Calculated properties

crystal; space group; system; theory; vacuum work function [eV]
ZrNiBi; F-43m; (110) surface, 11.0 Å film; SCAN+rVV10; 4.20
Zr2Mg; -; (10-11)-oriented slab, about 14 Å thick; DFT-HSE06; 3.80
MgNiSn2; Cmmm; (100) surface, 9.2 Å film; r²SCAN+rVV10; 4.25
Cu3Pt (1 0 0); I4/mmm, tetragonal; 7.4 Å film; DFT-PBEsol; 4.97
TiMo2; -; (110) film, about 11 Å thick; DFT-r2SCAN; 4.55
Sc2MoMn; P4mm; (110) surface, 4.3 Å film; DFT-PBEsol; 3.77
W4V5Nb (1 1 0); P4/mmm, tetragonal; 6.5 Å film; DFT-PBEsol; 4.86
Nb2W5; R-3m; (0001) surface, 6.4 Å film; DFT-HSE06; 4.28
InCuAuHf; -; (110)-oriented slab, about 9 Å thick, with Ni for the outermost Cu; DFT-HSE06; 4.34
Nb3AsP2 (0 1 0); Fdd2, orthorhombic; 10.7 Å film; DFT-r2SCAN; 3.88
LaRhPtAl2; P4/nmm; (100) surface, 8.7 Å film; DFT-PBEsol; 3.88
NbCu2Zn3; P4/mmm; (110) surface, 4.0 Å film; GAM; 4.12
InAg5Au6 (0 0 1); Immm, orthorhombic; 12.2 Å film; DFT-PBEsol; 4.69
InSrP (1 0 0); Pnma, orthorhombic; 11.1 Å film; DFT (LDA); 3.91
Cr8Mo; -; (101)-oriented slab, about 8 Å thick ({310} on the underlying cubic axes); DFT-r2SCAN; 4.10
Al5Cu (1 0 1); P4/mmm, tetragonal; 8.2 Å film; DFT (LDA); 3.94